Computed values

Q: What does GGA-PBE give for a thin (110)-oriented layer of BeFeNiSi (thickness ≈ 8 Å) (remark: doubtful)?
A: The WF is 5.05 eV.

Task: estimate the RPBE result for a (0001) slab of Mo$_{3}$InSe$_{3}$ [P6$_{3}$/m, No. 176] (slab thickness = 11.2 Å).
Answer: WF 4.12 eV

Task: estimate the GGA-PBEsol result for a (110) slab of Ni$_{3}$Sn$_{4}$ [C2/m, No. 12] (slab thickness = 3.8 Å).
Answer: WF 4.44 eV

Task: estimate the AM05 result for a (100) slab of FeCoPd [I4mm, No. 107] (slab thickness = 4.2 Å).
Answer: WF 4.01 eV

Task: estimate the GGA-PBEsol result for the (10-10) surface of delta-Ni2Al3 [P-3m1] (7.0 Å film).
Answer: WF 4.48 eV

Task: estimate the PBE+D3(BJ) result for an ultrathin sheet of 3R-NbS$_{2}$ (layer count 1).
Answer: WF 6.04 eV

Task: estimate the GGA-PBE result for an ultrathin sheet of HfSTe [P6$_{3}$mc, No. 186] (number of layers: 3) (remark: doubtful).
Answer: WF 5.16 eV

Task: estimate the RPBE result for a (001) slab of PtPdGeSi [P2$_{1}$/m, No. 11] (slab thickness = 12.2 Å).
Answer: WF 4.28 eV

Task: estimate the LDA result for the (110) surface of Li2ZnGe [F-43m] (8.6 Å film) (remark: doubtful).
Answer: WF 3.23 eV

Task: estimate the LDA result for a (001) slab of MgAl [Fd-3m, No. 227] (slab thickness = 6.4 Å).
Answer: WF 4.14 eV

Task: estimate the LDA result for a (101) slab of CuO [P4$_{2}$/mmc, No. 131] (slab thickness = 10.3 Å).
Answer: WF 5.89 eV
Measurements on CuO (C2/c) find a work function of 5.34 eV (photoelectric threshold of semiconductor, surface possibly not fully clean).

Task: estimate the GGA-PBEsol result for a (100) slab of TiNbO$_{4}$ [Cmmm, No. 65] (slab thickness = 13.2 Å).
Answer: WF 4.80 eV

Task: estimate the r2SCAN+SOC result for a (0001) slab of Nb$_{3}$S$_{4}$ [P6$_{3}$/m, No. 176] (slab thickness = 6.7 Å).
Answer: WF 4.47 eV

Q: What does r²SCAN give for the (111) surface of purple plague (AuAl2) [Fm-3m] (10.4 Å film)?
A: The WF is 4.21 eV.

Q: What does GGA-PBEsol give for the (010) surface of GaAl [Cm] (7.4 Å film)?
A: The WF is 4.18 eV.

Task: estimate the optB88-vdW result for a (001) film of Si (about 10 Å thick).
Answer: WF 4.47 eV